First-principles data

With DFT-HSE06, we obtain for Ca on the Ga site complexed with Fe on the Ga site in GaN (charge -1, spin 5/2, about Cs symmetry, nucleus: Fe with 4 N at 1.89 to 2.00 Å, part of the defect and with the most spin) (remark: transition-metal guests' couplings missed their lab check; the orbital term is left out, and may be large) a ⁵⁷Fe isotropic HFC constant of -15.2 MHz and an axial component T of the ⁵⁷Fe hyperfine tensor (A∥ = a_iso + 2T) of -0.30 MHz.
With DFT-HSE06, we obtain for Fe on the Ga site complexed with Hf on the Ga site in β-Ga₂O₃ (space group C2/m) (charge +1, spin 5/2, on the Ga site with 6 O at a mean 2.00 Å and the Ga site with 6 O at a mean 2.00 Å, about C1 symmetry, nucleus: Fe with 6 O at 1.92 to 2.18 Å, part of the defect and with the most spin) (remark: transition-metal guests' couplings missed their lab check; the orbital term is left out, and may be large) a ⁵⁷Fe isotropic HFC constant of -20.9 MHz and an axial component T of the ⁵⁷Fe hyperfine tensor (A∥ = a_iso + 2T) of 0.08 MHz.